Simulation summary

compound, symmetry, system, method, remark, result
CdSe, P63mc, "interstitial Li at the I2 stacking fault on (0001), charge +1", r²SCAN (VASP), not checked against measurements; uncertain by about 0.01 eV from the potential step across the fault, "segregation energy (on the lowest site in the fault, negative if bound, from the side of the polar fault on which the guest's energy is lower) -0.163 eV"
rock salt AlN with Zn on 25% of the cation sites and Sn on 25% of the cation sites, -, "stress-free, one quasi-random Al24Zn12Sn12N48 cell", LDA, not checked against measurements, lattice constant a 4.241 Å
a-InGaO (In:Ga = 2:1), -, "O atom (neighbours In at 2.06 Å (which has 6 O), In at 2.11 Å (5 O), In at 2.13 Å (7 O)), defect-free, melt-quenched sample 3, broadened by 1 eV, energy scale aligned to the experimental peak of ZnO", LAK with a full core hole on r²SCAN geometries, not checked against measurements; a learned potential made the glass, peak cross-section of the O K-edge absorption (1st of 2 peaks) 0.98 Mb; peak cross-section of the O K-edge absorption (2nd of 2 peaks) 0.82 Mb
TiN(001)–amorphous SiO2–TiN(001) junction with O added at an areal density of 1.7 nm⁻², -, Si atom (bonded to 3 O at 1.62 to 1.68 Å and 1 Si at 2.46 Å; 1.4 Å from the defect's centre; 3.5 Å into the amorphous SiO2 from the electrode's outer plane) at an O vacancy (3.9 Å into the amorphous SiO2 from the electrode's outer plane) in a stack, LAK ΔSCF on r²SCAN geometries, atoms' shifts narrowly missed their lab check; one small model of the interface; the frozen core made Si's shifts 12% too large in test molecules, core-level Si 2p binding-energy shift (relative to the same atom without the defect) -0.76 eV
antipolar o-Hf0.75Zr0.25O2 (Pbca) with 12.5% Sc cation substitution compensated by 3.12% vacancies on the O sublattice, -, "relaxed lattice parameters and positions (zero stress), one Hf21Zr7Sc4O62 SQS, no configurational averaging", r²SCAN+rVV10, -, effective coordination number of Sc 6.3; mean bond length of Sc 2.138 Å; effective coordination number of Hf 6.7; mean bond length of Hf 2.125 Å; effective coordination number of Zr 6.4; mean bond length of Zr 2.138 Å
β-Ga2O3, "C2/m, monoclinic", "carbon at an interstitial site (C_i), charge +1, spin 1/2, about C1 symmetry, nucleus: Ga with 6 O at 1.93 to 2.08 Å, 3.2 Å from the atom with the most spin", DD-PBE0 on HSE06 geometries, this charge is never the stable one, quadrupole coupling eQVzz/h of ⁶⁹Ga 19.1 MHz; net spin on the atom (in its Voronoi cell) 0.012 electrons
wet-etch reaction in which liquid water breaks the Si-Si bond of silicon modeled as a SiH2(SiH3)-SiH3 cluster, -, "6 additional explicit water molecules, pure water, direct pathway without an adduct", ωB97M-V/SMD//B3LYP-D4, this method missed its lab check; the change with temperature is unreliable, "Gibbs energy barrier at 80 °C (largest rise from the reactants or any minimum reached first) 127.8 kJ/mol; log10 of the Eyring rate per bond in s⁻¹ (80 °C, in pure water) -6.0; Gibbs energy barrier at 160 °C (largest rise from the reactants or any minimum reached first) 140.1 kJ/mol; log10 of the Eyring rate per bond in s⁻¹ (160 °C, in pure water) -3.9"
intermetallic OsAl, "Pm-3m, cubic", "freestanding 1.17-nm-diameter nanowire oriented along the [100] direction, wire stoichiometry Al12Os12, 24 atoms in the 1D unit cell", r²SCAN, "magnetic here, unlike the bulk, perhaps spuriously; functionals differ widely on its moments", largest atomic magnetic moment 0.60 μB; lowest atomic magnetic moment (negative if opposed to the largest) -0.46 μB; net sum of the atomic magnetic moments (per 24-atom cell) 1.67 μB
molybdenum phosphide (MoP), "P-6m2, hexagonal", "vacancy-mediated migration of bismuth, occupying the P lattice site, associated with a missing P atom", r²SCAN, -, Bader charge of Bi (in the lowest state) -0.14 e; magnetic moment of Bi (in the lowest state) 0 μB; relaxation volume (in the lowest state) 8.1 Å³; shortest Bi-Mo distance (in the lowest state) 2.62 Å; shortest Bi-P distance (in the lowest state) 3.14 Å
amorphous indium gallium zinc oxide with an atomic ratio of In:Ga:Zn = 2:1:3, -, "Zn atom (neighbours O at 1.94, 1.94, 1.98, 2.05 and 2.50 Å; nearest metal Ga at 2.78 Å), quenched structure 4, no defects", r²SCAN ΔSCF, not checked against measurements; a learned potential made the glass, core-level Zn 2p binding-energy shift (relative to its element's mean in the defect-free film) 0.02 eV
2H-MoS2, -, substitutional silicon impurity at the sulfur site (Si_S), DD-RSH-CAM, a charge may not be stable, lowest stable charge -2 e
a-InZnO (In:Zn = 1:1), -, "O atom (bonded to 1 In and 2 Zn; to 2 In and 2 Zn without the defect; 3.12 Å from the defect) at an O vacancy holding one H (charge +1; as H on metal; the missing O was bonded to 1 In and 2 Zn; nearest metals Zn at 1.8 Å, Zn at 1.9 Å, In at 2.4 Å, In at 3.4 Å and Zn at 3.5 Å)", r²SCAN, such values missed their lab check; a learned potential made the glass, quadrupole coupling C_Q of ¹⁷O 4.53 MHz; field-gradient asymmetry η 0.61
zinc indium gallium oxide (ZnInGaO4), "R3m, rhombohedral", "magnesium at an interstitial site (Mg_i), ordered host, 1×10²⁰ defects per cm³ in charge state +2, at 300 K, within the RTA, excluding free-carrier scattering", HSE06 (partly with r²SCAN force constants) + T-matrix and Boltzmann transport, "the same calculation in r2SCAN missed its lab check on dopants that give free carriers; the defect's scattering is probably a little low; the real, disordered material conducts heat much less well", phonon mean free path (below which 50% of the heat is carried) 250 nm
a-GaZnO (Ga:Zn = 1:5), -, "O atom (bonded to 1 Ga and 3 Zn; 3.16 Å from the defect) at an O vacancy (charge +2; the missing O was bonded to 4 Zn; nearest metals Zn at 1.9 Å, Zn at 2.0 Å, Zn at 2.3 Å, Zn at 2.4 Å and Ga at 2.9 Å)", LAK on r²SCAN geometries, such values missed their lab check; a learned potential made the glass, quadrupole coupling C_Q of ¹⁷O 4.70 MHz
"diamond(111), with one H on each top C atom", -, "etch step (*C)3CH + H2O(g) → (*C)2CH(OH) + *CH (H2O breaking the C-C back bond), 0.88 nm² cell", r²SCAN+rVV10, -, zero-point correction to the activation barrier (from the adsorbed state) 0.06 eV; zero-point correction to the transition-state energy (relative to the separated reactants) 0.06 eV; zero-point correction to the adsorption energy before reaction 0 eV; zero-point correction to the reaction energy (from the separated reactants to the product) 0.23 eV
Cu, "Fm-3m, cubic", "substrate-free layer, 3.1 nm thick, parallel to the (111) plane, slab of 15 atomic layers, ordered O adlayer (9 atoms/nm²) on the top surface", RPBE on rescaled r²SCAN geometries, functionals differ widely on its moments, density of states at the Fermi level (per atom of the conductor) 0.362 states/(eV atom)
isolated Pb atom adsorbed on the basal plane of single-layer 1T-SnS2, -, -, transition-state theory on PBEsol with r²SCAN+rVV10's prefactor, the same calculation in r2SCAN+rVV10 missed its lab check on barriers, rate per path of hopping in the easiest direction (25 °C) 1.1e+07 s⁻¹; rate per path of hopping in the easiest direction (100 °C) 1.3e+08 s⁻¹; rate per path of hopping in the easiest direction (250 °C) 2.3e+09 s⁻¹; rate per path of hopping in the easiest direction (400 °C) 1.1e+10 s⁻¹
amorphous Ga-Zn oxide (Ga:Zn = 1:1), -, "O atom (bonded to 2 Ga and 2 Zn; 3.89 Å from the defect) at interstitial H (charge -1; as a hydroxyl; nearest metals Ga at 2.4 Å, Ga at 2.6 Å, Zn at 2.7 Å, Ga at 2.8 Å and Ga at 2.8 Å)", LAK on r²SCAN geometries, such values missed their lab check; a learned potential made the glass; metals trap two of the electrons, quadrupole coupling C_Q of ¹⁷O 3.07 MHz
rhombohedral LaAlO3, -, "hydrogen-magnesium pair (H_i–Mg_Al), charge -2, atom: Al with 6 O at 1.83 to 1.93 Å, 2.8 Å from the defect", HSE06 ΔSCF on r²SCAN geometries, "such values missed their lab check, which had only other elements", core-level Al 2p binding-energy shift (relative to the perfect crystal) -0.40 eV
O-deficient site (V_O) with added H close to the a-La2O3/a-SiO2 interface, -, "d_int = 0.3 Å (in a-SiO2, from interface #1)", HSE06, one site in one model; the passivant doesn't stay bonded at the defect; includes a wider rearrangement of the stack; an unsure charge correction; its depth differs with its charge; this method missed its lab check, transition level above valence band of amorphous La2O3 (+3/+1) 1.61 eV
Ni solute at the Σ9 (221)[1-10] STGB in fcc Rh, -, "on Rh sites, solute coverage 2.31 atoms/nm²", PBEsol + Landauer transport, the same calculation in r2SCAN missed its lab check on pure metals' clean boundaries; what a magnetic solute adds depends strongly on the functional; the functionals differ on the solute's moment; may not be converged; its magnetic state is unsure, specific resistance added to the clean boundary's 0.042 fΩ m²; specific resistance 0.449 fΩ m²; mean electron reflection probability 50.2 %; Landauer conductance per area 1.118 ×10¹⁵ S/m²
Ge at the Σ7 (0001) twist grain boundary in hcp Ru, -, solute concentration at the boundary of 1 atom/1.33 nm², PBEsol, the same calculation in r2SCAN missed its lab check, segregation energy from a substitutional site in bulk Ru (negative if bound) (most stable site) -0.72 eV
gaseous HiPr-amd, -, "name: N,N'-diisopropylacetamidine", binary-encounter-Bethe (BEB) theory on G0W0 levels//ωB97X-D3(BJ), not checked against measurements, total electron-impact ionization cross section at 70 eV 27.9 Å²; total electron-impact ionization cross section at 100 eV 27.1 Å²; total electron-impact ionization cross section at 200 eV 21.5 Å²; total electron-impact ionization cross section at 500 eV 12.5 Å²; total electron-impact ionization cross section at 1000 eV 7.58 Å²
reaction Ru(acac)2* → Ru(acac)* + acac* on Al/Ru-terminated RuAl(110), -, acac: acetylacetonate, harmonic transition-state theory on rev-vdW-DF2, this method missed its lab check on barriers; a much lower path may exist; DFT didn't follow the whole path, "log10 of the forward rate constant in s⁻¹ (200 °C) -4.3; log10 of the forward rate constant in s⁻¹ (300 °C) -1.2; log10 of the forward rate constant in s⁻¹ (400 °C) 1.0; log10 of the backward rate constant in s⁻¹ (300 °C, per site at unit coverages) -4.4"
amorphous indium gallium zinc oxide with an atomic ratio of In:Ga:Zn = 1:1:4, -, "Zn atom (bonded to 4 O; 4.00 Å from the defect) at an O vacancy (charge 0; the missing O was bonded to 1 Ga and 2 Zn; nearest metals Ga at 1.5 Å, Zn at 1.7 Å, Zn at 2.2 Å, Zn at 3.1 Å and Zn at 3.2 Å)", LAK on r²SCAN geometries, "such values missed their lab check; a learned potential made the glass; the sign means little, as η is near 1", quadrupole coupling C_Q of ⁶⁷Zn 15.1 MHz
gallium arsenide (GaAs), -, "vacancy-tin pair (V_Ga–Sn_Ga), charge -1, spin 1/2, about C1 symmetry, nucleus: As with 3 Ga at 2.42 to 2.45 Å, 3.66 Å from the atom with the most spin", PBEsol on HSE06 geometries, probably depends on the cell's size; sensitive to the k-mesh; the isotropic part lacks core polarization; in a test radical the isotropic part was over 25% off the all-electron value, isotropic ⁷⁵As hyperfine coupling a 63.0 MHz; axial ⁷⁵As hyperfine coupling b (A∥ = a + 2b) 14.2 MHz
perovskite BaTiO3 with 1 Mg and 2 Nb both substituting for Ti per 8 formula units, -, "most stable configuration found, fully relaxed cell, monoclinic Cm, pseudocubic a ≤ b ≤ c, monodomain, constant strain, T = 0 K", LDA, "the same calculation in r2SCAN+rVV10 missed its lab check; the cell is polar, so this may be a frozen ferroelectric's response", lowest principal static permittivity 71.0; middle principal static permittivity 91.6; highest principal static permittivity 103
amorphous phosphosilicate with a 1:8 phosphorus-to-silicon atom ratio (represented by Si32P4O74), -, "reaction P=O + H2 → P(H)-OH of one molecule with one P=O bond, at one representative 1.45 Å bond, attacked P with P–O bond lengths of 1.45, 1.55, 1.58 and 1.58 Å, double-bonded O bound to 1 P", rev-vdW-DF2 on r²SCAN+rVV10 geometries, "barely checked against measurements; the glass is a bond-switching model; probably about 0.2 eV too low, to judge by coupled cluster on molecules", transition-state energy (relative to the free gas and the empty glass) 2.15 eV; activation barrier (from the molecule's lowest state beside the bond) 2.26 eV
"the aqueous conversion of [AsO2(C3H2O4)(OH)]²⁻ (tetrahedral, singlet, ligand bound by 1 carboxyl O) to [As(C3H2O4)(OH)5]²⁻ (octahedral, singlet, ligand bound by 1 carboxyl O)", -, "balanced by liquid water; ligand, in any protonation state: malonate", ωB97M-V/SMD//B3LYP-D4 with 12 explicit outer waters and a learned potential's vibrations, not checked against measurements; unsure by about 10 kJ/mol, standard Gibbs energy change at 25 °C 21.0 kJ/mol
a-InZnO (In:Zn = 1:3), -, "O atom (bonded to 1 In and 2 Zn; 2.47 Å from the defect) at interstitial H (charge -1; as H on metal; nearest metals Zn at 1.6 Å, Zn at 1.7 Å, In at 3.0 Å, Zn at 3.0 Å and In at 3.1 Å)", LAK on r²SCAN geometries, such values missed their lab check; a learned potential made the glass; the structure isn't a minimum in HSE06; usually not the lowest form at this charge, quadrupole coupling C_Q of ¹⁷O 5.14 MHz
Cl on an Al site at the metastable structure of the coincident-site interface of θ-CuAl2(001) (Al termination) with WC-type TaN(0001) (N termination), -, "areal solute density 1/1.08 nm⁻², commensurate 3:15 surface cells, θ = 15°, ε(TaN) = 0.1%, -3.7%", r²SCAN, "not checked against measurements; an idealized interface, with no sites tried inside the TaN; the clean interface may be only metastable; may depend strongly on the coverage; a lower structure may exist; the solute relaxes over 1 Å off that site", segregation energy from a substitutional site in bulk CuAl2 (negative if bound) (most stable site) -0.97 eV
hafnium zirconium oxide (HfZrO4), "Pc, monoclinic", "substitutional zinc impurity at the hafnium site (Zn_Hf), net spin moment: 0 μB for charge 0, 1 μB for charge -1", r²SCAN, one charge is never the lowest (negative U); one vibration describes it poorly; such values missed their lab check, "effective phonon energy (charge 0, along the 0/-1 configuration coordinate) 60 meV; effective phonon energy (charge -1, along the 0/-1 configuration coordinate) 28 meV"